Simulation summary

At the r2SCAN with HSE06 band edges level, S-site N (NS) in Cu2CdSnSe2S2 in C2 shows a (0/1-) CTL above the VBM of 0.10 eV and a (0/1-) CTL below the CBM of 0.76 eV. According to r²SCAN, the (001) surface of farringtonite Mg3(PO4)2 in P21/c (ending in half a plane of Mg over O, from the bulk band edges) has a CBM depth below vacuum of 1.0 eV. At the r2SCAN+rVV10 level, a (0001) slab of 1T-titanium diselenide (outermost layer Se, subsurface Ti) shows an energy per unit area to cleave the crystal of 22.8 meV Å⁻² and a mean of the two principal surface stresses (tension positive) of 0.1 N/m. At the r2SCAN with HSE06 band edges level, an In monovacancy (VIn) in ordered CuIn0.5Ga0.5O2 in P-3m1 (remark: further charges may be stable) shows a (2-/3-) CTL above the VBM of 1.15 eV and a (2-/3-) CTL below the CBM of 0.72 eV. According to r²SCAN, a (100) slab of Cu2In2O5 (copper indium oxide) in Pna21 (outermost layer half a plane of O, subsurface Cu, In, half a plane of O, O, 2 O, In, Cu, Cu, In, 2 O, O, 2 O, In, Cu, Cu, In, 2 O and O, from the bulk band edges) has a CBM depth below vacuum of 5.0 eV. At the r2SCAN+rVV10 level, the random-alloy phase of InGaSe (37.5% In) in R3m shows a ⟨d_NN(In–In)⟩ of 2.74 angstrom, an average first-neighbour In–Ga interatomic distance of 2.61 angstrom, an average first-neighbour In–Se interatomic distance of 2.64 angstrom, a ⟨d_NN(Ga–Ga)⟩ of 2.46 angstrom and an average first-neighbour Ga–Se interatomic distance of 2.47 angstrom. At the r²SCAN level, the (110) surface of NaMoSbO5 in P21/c (ending in Na over O, from the bulk band edges) shows a CBM depth below vacuum of 2.6 eV. At the r2SCAN+rVV10 level, CrTeSe in P3m1 shows a computed monolayer bandgap E_g of 0.00 eV. According to r2SCAN+rVV10, MnSbSe4 in P2/m has a net magnetic moment μ of 0.5 μB/atom. At the DD-RSH-CAM level, Nb-site W (WNb) in wolframite-type indium niobate shows a (2-/3-) CTL above the VBM of 5.89 eV and a (2-/3-) CTL below the CBM of 0.06 eV. At the r2SCAN+rVV10 level, a (11-1) slab of GaS2 (gallium sulfide) in P-1 (outermost layer S, subsurface Ga, from the bulk band edges) shows a CBM depth below vacuum of 4.8 eV. According to r2SCAN with HSE06 band edges, In on Si's site in BaRh2Si9 in C2/c (site 8f at 0.0 0.34 0.52, in the growth that favours it most) has a formation energy at the VBM for charge state 0 of 1.70 eV and a formation energy at the VBM for charge state -1 of 1.70 eV. According to r²SCAN, a dilute Al solute in C15 TaCo2 in Fd-3m (remark: it replaces Ta; with a chemical potential of -0.41 eV for the replaced atom) has a heat of solution with respect to the pure elemental solute of -0.83 eV. At the HSE06 level, Te-site F (FTe) in tetradymite-type Sb2Te2Se in R-3m (remark: further charges may be stable) shows a (1+/0) CTL above the VBM of 0.35 eV and a (1+/0) CTL below the CBM of 0.00 eV. At the r2SCAN with HSE06 band edges level, Li on Sr's site in Sr3CaO4 in Cmmm (site 2a at 0 0 0, in the growth that favours it most) (remark: further charges may be stable) shows a midgap formation energy of 0.12 eV. At the HSE06 level, Ca on Al's site next to Mg on Al's site in alpha-Al2O3 in R-3c (remark: the host may rearrange around Ca_Al–Mg_Al(+2)) shows a net spin magnetic moment m_s at defect charge +2 of 2 Bohr magnetons.